- reaction CHCH2OH* + O* → CCH2OH* + OH* on the Ru(0001) surface: rev-vdW-DF2 C-H bond length in the transition state (breaking bond) 1.44 Å, H-O bond length in the transition state (forming bond) 1.29 Å, transition-state imaginary-mode wavenumber with immobile slab atoms, sign dropped 1515 cm⁻¹, q_Bader(ads) at the TS -1.12 e, ZPE correction to the forward barrier -0.13 eV
- reaction Rh(acac)3* → Rh(CH3C(O)CHC(CH2)O)(acac)2* + H* on Rh(111) precovered with 3.8 CO per nm², 1.57 nm² cell, acac: acetylacetonate: rev-vdW-DF2 (remark: the barrier may be too high, as the path starts above the reactants' lowest state) C-H bond length in the transition state (breaking bond) 1.44 Å, transition-state imaginary-mode wavenumber with immobile slab atoms, sign dropped 723 cm⁻¹, q_Bader(ads) at the TS -0.05 e, ZPE correction to the forward barrier -0.15 eV
- bond scission of adsorbed CH3C(CH)N that gives CH3C(C)N* and H* on molybdenum (321): rev-vdW-DF2 C-H bond length in the transition state (breaking bond) 1.49 Å, transition-state imaginary-mode wavenumber with immobile slab atoms, sign dropped 923 cm⁻¹, q_Bader(ads) at the TS -1.64 e, ZPE correction to the forward barrier -0.16 eV
- reaction CH3CC(O)CCHCHC* + O* → CH2CC(O)CCHCHC* + OH* on the Ir(111) surface: rev-vdW-DF2 C-H bond length in the transition state (breaking bond) 1.36 Å, H-O bond length in the transition state (forming bond) 1.43 Å, transition-state imaginary-mode wavenumber with immobile slab atoms, sign dropped 1342 cm⁻¹, q_Bader(ads) at the TS -1.32 e, ZPE correction to the forward barrier -0.14 eV